Calculated properties

* SnSc3 [P6_3/mmc]: LDA volume 21.3 Å³/atom
* fcc platinum, +1.5% (111) biaxial strain: MGGAC density of states within about 0.2 eV of the Fermi level 1.630 states/eV per atom, mean Fermi velocity 4.292 10⁵ m/s, Drude plasma energy (mean over directions) 8.655 eV, Drude plasma energy (in the basal plane) 8.361 eV, Drude plasma energy (along c) 9.215 eV, resistivity times mean free path, ρλ (mean over directions) 3.959 10⁻¹⁶ Ω m² [experiment: unstrained Pt (Fm-3m): plasma energy = 5.1 eV; unstrained Pt (fcc, Fm-3m): plasma energy = 5.15 eV (optical)]
* Cu2BeBrCl3 [Cm], -2.4% (010) biaxial strain: r²SCAN lowest optical phonon at the zone centre (negative if imaginary) 51.34 cm⁻¹
* SnCuLiMgSe4 [I-4]: PET-OMAD-S (machine-learned potential) bulk modulus 44 GPa